Calculated properties

formula  symmetry  system  theory  remark  result
La(CN2)Br  P21/m  at 300 K  DFT-r2SCAN  -  lattice thermal conductivity (a) 4.3 W/(m K); lattice thermal conductivity (b) 4.0 W/(m K); lattice thermal conductivity (c) 3.1 W/(m K)
B1 Mg1 O3 Rb1  P213  -  DFT-r2SCAN  signs depend on the cell's orientation  Pockels coefficient (r41) -0.15 pm/V
zinc manganese telluride ZnMnTe2  P-4m2  -  r2SCAN+rVV10  -  energy of formation -0.53 eV/atom
lead titanium oxide PbTiO3  P21/m  -  DFT-r2SCAN  -  nearest neighbours (Ti–O) 1.76 Å; nearest neighbours (Pb–O) 2.24 Å